compound  symmetry  system  method  remark  result
zincite (zinc(II) oxide)  -  N substitutional on O next to a Na substitutional on Zn, charge +2, spin 1, about C1 symmetry  HSE06 hybrid DFT  -  net spin on all the N atoms 1.16 electrons; net spin on all the Na atoms 0.01 electrons; net spin on all the O atoms 0.71 electrons; net spin on all the Zn atoms 0.12 electrons
cubic Y2O3  Ia-3  N on O's site next to N on O's site, charge +3, spin 1/2, about C1 symmetry  HSE06 hybrid DFT  -  net spin on all the N atoms 0.86 electrons; net spin on all the O atoms 0.06 electrons; net spin on all the Y atoms 0.08 electrons
zircon-type ZrSiO4  -  N substitutional on O next to a P substitutional on Si, charge +1, spin 1/2, about Cs symmetry  DD-PBE0 on HSE06 geometries  -  net spin on all the N atoms 0.84 electrons; net spin on all the O atoms 0.16 electrons; net spin on all the P atoms 0.01 electrons; net spin on all the Si atoms 0.00 electrons; net spin on all the Zr atoms -0.02 electrons
β-silicon nitride  -  P substitutional on Si next to a Ti substitutional on Si, charge 0, spin 1/2, about C1 symmetry  HSE06 hybrid DFT  -  net spin on all the N atoms 0.10 electrons; net spin on all the P atoms 0.01 electrons; net spin on all the Si atoms 0.06 electrons; net spin on all the Ti atoms 0.83 electrons
sinoite (disilicon dinitride oxide)  -  antisite N on the O sublattice next to antisite N on the O sublattice, charge -1, spin 1/2, about Cs symmetry  r²SCAN on HSE06 geometries  this charge is never the stable one  net spin on all the N atoms 0.98 electrons; net spin on all the O atoms 0.01 electrons; net spin on all the Si atoms 0.00 electrons